Crystal  Symmetry  Case  Theory  Remark  Result
CuSiO3 (copper metasilicate)  Pmma  -  LDA  not the ground state  maximum spin magnetic moment on a single atom 0.616 μ_B
TaPt  Pmma  neutral V_Ta (site 2 of 2), 24-atom supercell, Ta-rich conditions  r²SCAN+SOC  doubtful: it includes the strain energy of another functional's geometry  formation energy 2.39 eV